Relaxed structures from a DFT study of interstitial H at the In core of the 90° Shockley partial in InP (F-43m)

They can include metastable forms and reference structures, such as a clean host or a free molecule. Learned potentials proposed many of the starting structures, and made any amorphous part.

The defect in the dipole's cell (HIn288P288, charge +1), relaxed in r2SCAN:
577
Lattice="20.4103 -20.5032 0.021 22.9027 20.5032 -0.0398 0 0 16.707" pbc="T T T"
P 11.416 -10.668 0.021
P 21.137 -7.263 0.003
P 28.302 -7.265 0.001
In 8.95 -6.376 0.014
In 23.546 -6.398 0.001
In 30.701 -6.43 0.024
P 30.78 -3.864 0.009
P 37.691 -3.929 -0.001
P 8.854 -3.815 0.011
P 23.695 -3.837 -0.003
In 3.961 -2.984 0.005
In 18.936 -2.987 -0.001
P 19.37 -0.454 -0.004
In 8.184 0.455 0.03
P 36.876 2.937 -0.008
P 22.074 2.99 -0.009
P 15.008 3.109 -0.009
In 17.387 3.904 0
In 24.491 3.866 -0.012
P 17.443 6.446 0.007
P 24.6 6.421 -0.006
P 31.883 6.36 0.038
In 19.835 7.284 -0.003
In 27.02 7.266 0
In 34.305 7.251 -0.008
P 12.649 9.797 -0.012
P 19.841 9.834 0.004
P 27.053 9.828 -0.006
In 15.044 10.631 0.034
In 22.237 10.694 -0.009
In 29.472 10.682 0.006
P 29.439 13.247 -0.017
P 22.182 13.251 -0.016
In 17.391 14.026 -0.003
In 24.586 14.102 -0.023
In 19.636 17.493 -0.033
P 3.53 -0.444 0.064
In 31.866 3.781 0.113
P 15.005 13.178 0.089
In 14.563 0.596 0.209
In 33.182 -3.087 0.288
P 33.93 -0.616 0.902
In 12.075 0.597 1.491
P 36.003 -0.629 1.741
P 12.76 -3.726 1.936
In 12.675 -6.308 2.032
P 30.052 -0.498 2.006
In 25.391 0.446 1.991
In 40.843 0.449 2.035
P 11.432 3.036 2.028
In 6.745 3.909 2.046
In 9.063 7.292 2.038
In 23.222 17.51 2.046
P 22.838 20.056 2.039
P 17.621 -17.506 2.087
In 20.03 -16.646 2.092
P 19.91 -14.094 2.091
P 27.082 -14.052 2.069
In 15.028 -13.267 2.097
In 22.315 -13.238 2.091
P 15.036 -10.687 2.093
P 22.284 -10.683 2.088
P 29.448 -10.673 2.079
In 31.859 -9.895 2.091
In 10.214 -9.766 2.114
In 17.463 -9.825 2.094
In 24.682 -9.817 2.091
P 31.844 -7.358 2.094
P 17.518 -7.258 2.1
P 24.72 -7.264 2.087
P 10.232 -7.178 2.101
In 19.945 -6.405 2.093
In 27.12 -6.421 2.085
P 27.227 -3.863 2.076
P 5.224 -3.815 2.103
P 20.101 -3.845 2.099
In 36.512 -3.141 2.102
In 22.525 -2.967 2.081
In 29.622 -3.039 2.094
In 7.645 -2.915 2.136
In 15.289 -2.932 2.06
P 15.914 -0.444 2.123
P 22.95 -0.428 2.06
In 4.785 0.435 2.125
In 18.288 0.428 2.11
P 4.389 2.979 2.068
P 18.511 2.983 2.087
P 25.71 2.993 2.063
In 35.542 3.721 2.079
In 28.164 3.825 2.072
In 20.904 3.856 2.085
In 13.793 3.95 2.055
P 35.506 6.318 2.067
P 21.006 6.412 2.087
P 28.243 6.392 2.081
P 13.843 6.48 2.086
In 30.676 7.239 2.131
In 16.25 7.267 2.097
In 23.407 7.281 2.085
P 16.246 9.811 2.117
P 23.437 9.84 2.082
P 30.705 9.821 2.094
In 18.637 10.664 2.094
In 25.847 10.697 2.081
P 18.584 13.215 2.094
P 25.812 13.26 2.07
In 20.97 14.085 2.076
In 28.227 14.125 2.076
P 20.836 16.641 2.056
In 34.224 -6.537 2.223
P 7.246 -0.371 2.234
P 33.033 2.884 2.25
P 34.164 -3.999 2.409
In 32.353 0.416 2.652
P 12.326 -0.427 3.867
P 39.558 -0.439 4.049
In 28.831 0.428 4.038
In 37.078 0.427 3.988
In 11.641 -2.893 4.09
P 26.447 -0.44 4.13
In 1.13 0.435 4.143
P 14.927 2.972 4.123
P 36.846 2.971 4.148
P 7.879 3.104 4.142
In 39.285 3.84 4.128
In 10.265 3.948 4.121
P 10.258 6.486 4.123
P 24.435 16.647 4.138
In 19.635 17.525 4.131
P 21.225 -17.518 4.178
In 23.622 -16.657 4.181
P 16.274 -14.104 4.179
P 23.505 -14.105 4.178
In 18.694 -13.246 4.177
In 25.897 -13.244 4.175
P 11.42 -10.68 4.193
P 18.676 -10.687 4.177
P 25.852 -10.695 4.176
In 28.249 -9.867 4.172
In 13.834 -9.771 4.172
In 21.089 -9.831 4.176
P 21.14 -7.273 4.176
P 28.247 -7.327 4.176
P 13.862 -7.185 4.154
In 30.66 -6.591 4.188
In 16.313 -6.368 4.183
In 23.544 -6.402 4.173
In 9.028 -6.242 4.191
P 30.64 -4.068 4.167
P 37.701 -3.904 4.203
P 16.433 -3.803 4.192
P 23.687 -3.847 4.168
P 9.064 -3.632 4.193
In 3.934 -2.992 4.179
In 18.903 -2.966 4.18
In 26.092 -2.986 4.163
P 3.536 -0.448 4.161
P 19.365 -0.435 4.237
In 14.724 0.401 4.2
In 21.796 0.437 4.178
P 29.357 2.948 4.183
P 22.089 2.988 4.167
In 17.316 3.833 4.165
In 24.507 3.857 4.155
P 17.41 6.391 4.183
P 24.616 6.42 4.165
P 31.879 6.351 4.242
In 34.308 7.235 4.162
In 12.655 7.295 4.173
In 19.805 7.251 4.174
In 27.035 7.28 4.166
P 12.641 9.832 4.176
P 19.827 9.806 4.178
P 27.079 9.849 4.164
In 15.051 10.617 4.213
In 22.222 10.677 4.171
In 29.501 10.73 4.173
P 22.173 13.234 4.163
P 29.508 13.313 4.156
In 17.392 14.044 4.188
In 24.574 14.091 4.155
In 31.849 3.772 4.332
P 15.025 13.155 4.265
In 8.365 0.588 4.372
In 32.926 -3.124 4.489
P 32.253 -0.635 5.129
In 10.848 0.589 5.656
P 30.174 -0.631 5.949
P 36.12 -0.502 6.135
In 40.808 0.433 6.139
In 29.582 -3.125 6.24
In 25.362 0.46 6.247
P 11.435 3.037 6.177
In 13.826 3.861 6.223
In 28.13 3.855 6.245
P 13.836 6.415 6.241
In 9.064 7.283 6.223
P 25.8 13.24 6.241
In 20.969 14.092 6.247
In 28.214 14.098 6.237
P 20.829 16.651 6.223
In 23.216 17.519 6.222
P 22.837 20.069 6.178
P 17.596 -17.518 6.259
In 20.012 -16.659 6.262
P 19.899 -14.103 6.268
P 27.082 -14.063 6.274
In 15.07 -13.222 6.267
In 22.307 -13.248 6.266
P 15.052 -10.655 6.257
P 22.276 -10.691 6.268
P 29.449 -10.677 6.263
In 31.853 -9.874 6.29
In 10.216 -9.77 6.279
In 17.479 -9.815 6.263
In 24.674 -9.828 6.261
P 17.53 -7.256 6.256
P 24.706 -7.275 6.265
P 31.843 -7.335 6.3
P 10.231 -7.182 6.274
In 27.108 -6.45 6.268
In 19.954 -6.405 6.262
In 12.671 -6.304 6.264
P 27.19 -3.897 6.263
P 5.198 -3.85 6.256
P 20.107 -3.85 6.256
P 12.741 -3.718 6.271
In 22.53 -2.976 6.259
In 36.504 -3.049 6.275
In 7.606 -2.926 6.255
In 15.25 -2.916 6.301
P 6.984 -0.437 6.291
P 22.957 -0.438 6.263
In 4.617 0.429 6.282
In 18.127 0.432 6.311
P 4.38 2.985 6.254
P 18.486 2.977 6.257
P 25.691 3.004 6.255
In 20.893 3.841 6.251
In 35.635 3.844 6.278
In 6.751 3.894 6.251
P 21 6.401 6.26
P 28.233 6.415 6.262
P 35.555 6.405 6.253
In 16.232 7.247 6.272
In 23.403 7.266 6.252
In 30.663 7.265 6.306
P 16.24 9.795 6.298
P 23.432 9.826 6.256
P 30.701 9.839 6.269
In 18.634 10.648 6.266
In 25.843 10.679 6.251
P 18.59 13.199 6.266
In 34.235 -6.528 6.368
P 15.663 -0.38 6.421
P 33.217 2.94 6.431
P 34.188 -3.985 6.486
In 33.842 0.465 6.823
P 10.575 -0.433 8.039
In 29.13 0.436 8.192
In 37.358 0.404 8.168
In 25.89 -13.199 8.345
In 28.276 -9.821 8.35
P 13.894 -7.228 8.329
In 16.336 -6.4 8.35
P 16.487 -3.846 8.344
In 3.954 -2.992 8.35
In 26.102 -2.96 8.344
In 11.268 -2.907 8.257
P 19.37 -0.454 8.345
P 39.744 -0.454 8.276
P 26.644 -0.432 8.261
In 1.078 0.428 8.34
In 8.186 0.421 8.345
In 21.774 0.442 8.33
P 36.875 2.936 8.345
P 7.936 2.989 8.318
P 22.073 2.99 8.344
P 29.391 2.977 8.312
P 15.004 3.104 8.335
In 10.294 3.905 8.267
In 17.383 3.9 8.349
In 24.49 3.865 8.341
In 39.288 3.853 8.322
P 10.256 6.446 8.303
P 24.599 6.42 8.348
In 12.658 7.254 8.326
In 19.833 7.281 8.35
In 34.305 7.251 8.345
P 12.648 9.793 8.34
P 27.052 9.826 8.347
In 22.234 10.69 8.344
P 22.178 13.248 8.337
P 29.438 13.244 8.335
In 17.39 14.025 8.35
In 24.582 14.098 8.329
P 24.447 16.655 8.311
In 19.635 17.493 8.32
P 21.211 -17.521 8.353
In 23.604 -16.653 8.352
P 16.278 -14.091 8.36
P 23.507 -14.096 8.355
In 18.697 -13.237 8.359
P 11.416 -10.667 8.374
P 18.674 -10.677 8.357
P 25.872 -10.652 8.351
In 13.842 -9.8 8.352
In 21.088 -9.823 8.355
P 21.137 -7.263 8.356
P 28.302 -7.267 8.357
In 8.949 -6.375 8.363
In 23.545 -6.398 8.354
In 30.701 -6.431 8.377
P 30.78 -3.865 8.363
P 37.69 -3.93 8.352
P 8.851 -3.816 8.355
P 23.695 -3.837 8.35
In 18.934 -2.988 8.351
P 3.497 -0.455 8.381
P 17.441 6.442 8.36
P 31.883 6.361 8.391
In 27.019 7.264 8.353
P 19.839 9.831 8.357
In 15.042 10.628 8.386
In 29.471 10.68 8.359
P 15.004 13.176 8.442
In 31.866 3.781 8.466
In 33.182 -3.087 8.642
In 14.562 0.592 8.554
P 33.931 -0.616 9.256
In 12.068 0.605 9.814
P 36.004 -0.629 10.095
P 12.754 -3.712 10.281
In 25.39 0.446 10.345
P 17.62 -17.507 10.44
In 20.028 -16.647 10.444
P 19.909 -14.094 10.444
P 27.08 -14.059 10.421
In 15.028 -13.267 10.45
In 22.313 -13.238 10.442
P 15.036 -10.687 10.445
P 22.284 -10.683 10.441
P 29.448 -10.685 10.434
In 31.857 -9.899 10.442
In 17.463 -9.825 10.448
In 24.682 -9.818 10.441
P 31.843 -7.361 10.447
P 24.719 -7.265 10.44
In 19.945 -6.405 10.446
In 27.119 -6.422 10.439
In 12.673 -6.298 10.384
P 27.226 -3.864 10.43
In 22.525 -2.967 10.434
In 29.622 -3.039 10.448
In 15.289 -2.938 10.411
P 30.051 -0.498 10.36
P 22.949 -0.427 10.413
In 4.705 0.428 10.44
In 40.84 0.447 10.391
P 4.381 2.978 10.418
P 11.439 3.041 10.352
P 18.51 2.983 10.438
P 25.71 2.993 10.417
In 35.542 3.721 10.432
In 28.164 3.825 10.426
In 6.737 3.904 10.362
In 20.904 3.855 10.438
In 13.802 3.952 10.399
P 35.506 6.318 10.421
P 21.005 6.411 10.44
P 28.243 6.393 10.435
P 13.842 6.481 10.436
In 9.066 7.278 10.386
In 16.25 7.267 10.448
In 23.405 7.279 10.438
P 23.434 9.838 10.436
P 30.706 9.821 10.448
In 18.636 10.663 10.447
In 25.844 10.692 10.434
P 18.583 13.214 10.448
P 25.805 13.254 10.423
In 20.968 14.084 10.429
In 28.22 14.113 10.426
P 20.834 16.64 10.41
In 23.219 17.508 10.399
P 22.836 20.055 10.395
In 10.215 -9.765 10.467
P 17.518 -7.258 10.453
P 10.232 -7.176 10.451
P 5.21 -3.829 10.454
P 20.1 -3.845 10.451
In 36.512 -3.142 10.455
In 7.636 -2.956 10.48
P 15.925 -0.451 10.462
P 7.154 -0.417 10.508
In 18.298 0.428 10.461
In 30.676 7.239 10.484
P 16.244 9.81 10.47
In 34.223 -6.539 10.576
P 33.033 2.884 10.604
P 34.164 -4.001 10.763
In 32.353 0.416 11.006
P 12.354 -0.431 12.223
In 37.079 0.427 12.344
In 11.648 -2.901 12.446
P 39.559 -0.439 12.408
In 28.831 0.429 12.391
In 10.293 3.92 12.441
P 21.222 -17.52 12.531
In 23.616 -16.654 12.532
P 16.274 -14.104 12.532
P 23.501 -14.103 12.531
In 18.694 -13.246 12.531
In 25.892 -13.242 12.522
P 11.42 -10.679 12.546
P 18.676 -10.687 12.53
P 25.852 -10.694 12.527
In 28.249 -9.871 12.524
In 13.834 -9.77 12.524
In 21.089 -9.831 12.529
P 21.14 -7.273 12.529
P 28.248 -7.33 12.529
P 13.862 -7.184 12.503
In 30.659 -6.592 12.541
In 16.314 -6.369 12.537
In 23.544 -6.402 12.526
In 9.029 -6.25 12.543
P 30.64 -4.069 12.52
P 16.436 -3.804 12.544
P 23.687 -3.846 12.521
P 9.065 -3.633 12.54
In 3.932 -2.996 12.533
In 18.905 -2.966 12.533
In 26.091 -2.985 12.516
P 3.532 -0.45 12.523
P 26.447 -0.439 12.484
In 1.122 0.433 12.502
In 14.765 0.401 12.536
In 21.798 0.438 12.532
P 29.357 2.948 12.537
P 14.928 2.974 12.474
P 22.089 2.989 12.52
P 36.847 2.97 12.502
P 7.872 3.16 12.505
In 17.322 3.835 12.519
In 39.285 3.839 12.482
In 24.507 3.857 12.509
P 17.41 6.392 12.535
P 24.616 6.42 12.519
P 10.255 6.461 12.478
In 34.309 7.236 12.516
In 12.651 7.289 12.522
In 19.806 7.251 12.527
In 27.035 7.28 12.52
P 12.637 9.826 12.529
P 19.827 9.806 12.531
P 27.079 9.849 12.517
In 22.222 10.676 12.524
In 29.501 10.728 12.527
P 22.172 13.234 12.517
P 29.506 13.313 12.509
In 17.391 14.042 12.542
In 24.573 14.09 12.509
P 24.433 16.646 12.493
In 19.634 17.525 12.486
P 37.7 -3.905 12.557
P 19.367 -0.434 12.593
In 7.966 0.655 12.645
P 31.879 6.352 12.596
In 15.048 10.614 12.565
P 15.023 13.152 12.619
In 31.849 3.772 12.686
In 32.926 -3.124 12.842
H 9.701 0.38 13.099
P 32.253 -0.635 13.482
In 11.238 0.601 14.228
P 30.174 -0.631 14.303
P 36.119 -0.502 14.489
In 40.812 0.433 14.497
P 11.438 3.092 14.549
P 22.844 20.071 14.544
P 17.597 -17.518 14.613
In 20.013 -16.659 14.618
P 19.899 -14.103 14.622
P 27.077 -14.044 14.629
In 15.07 -13.222 14.62
In 22.305 -13.248 14.622
P 15.052 -10.656 14.609
P 22.275 -10.691 14.621
P 29.45 -10.681 14.614
In 31.854 -9.875 14.643
In 10.216 -9.771 14.633
In 17.479 -9.816 14.617
In 24.673 -9.827 14.614
P 17.531 -7.256 14.61
P 24.705 -7.274 14.617
P 10.231 -7.181 14.629
In 19.955 -6.405 14.616
In 27.108 -6.45 14.619
In 12.674 -6.313 14.617
P 27.19 -3.896 14.616
P 5.202 -3.845 14.612
P 20.108 -3.849 14.61
P 12.75 -3.724 14.622
In 29.582 -3.125 14.593
In 7.62 -2.951 14.606
In 22.531 -2.976 14.612
In 36.504 -3.049 14.629
P 22.957 -0.438 14.618
In 25.363 0.461 14.601
P 4.376 2.987 14.608
P 18.487 2.979 14.612
P 25.691 3.005 14.608
In 20.895 3.843 14.605
In 35.635 3.844 14.631
In 6.732 3.922 14.635
In 13.858 3.879 14.582
In 28.13 3.856 14.598
P 13.838 6.426 14.595
P 21.001 6.402 14.613
P 28.233 6.415 14.616
P 35.555 6.405 14.606
In 9.068 7.278 14.576
In 16.238 7.252 14.626
In 23.405 7.268 14.606
P 23.434 9.828 14.609
P 30.701 9.84 14.623
In 18.635 10.65 14.62
In 25.845 10.681 14.605
P 18.591 13.2 14.62
P 25.802 13.243 14.595
In 20.97 14.093 14.602
In 28.216 14.1 14.592
P 20.831 16.652 14.577
In 23.218 17.52 14.578
P 31.843 -7.336 14.654
In 34.235 -6.529 14.722
In 15.26 -2.915 14.655
P 6.984 -0.446 14.689
In 4.597 0.431 14.652
In 18.132 0.434 14.668
In 30.663 7.265 14.66
P 16.241 9.799 14.652
P 34.188 -3.986 14.839
P 15.666 -0.376 14.775
P 33.217 2.94 14.785
In 33.841 0.464 15.177
P 10.563 -0.464 16.43
In 29.13 0.436 16.545
In 37.357 0.405 16.521
In 11.285 -2.95 16.618
P 39.743 -0.454 16.631
P 26.645 -0.433 16.615
P 21.214 -17.521 16.708
In 23.607 -16.653 16.717
P 16.278 -14.091 16.713
P 23.507 -14.096 16.71
In 18.698 -13.237 16.713
In 25.886 -13.191 16.708
P 18.674 -10.677 16.711
P 25.871 -10.646 16.705
In 13.843 -9.804 16.705
In 21.088 -9.822 16.71
In 28.276 -9.819 16.7
P 13.896 -7.233 16.683
In 16.337 -6.4 16.704
P 16.489 -3.845 16.7
In 26.102 -2.96 16.697
In 1.101 0.429 16.704
In 21.774 0.442 16.685
P 7.934 3.012 16.681
P 29.391 2.977 16.665
In 10.293 3.921 16.671
In 39.289 3.854 16.676
P 10.258 6.458 16.662
In 12.664 7.259 16.687
P 24.453 16.66 16.665
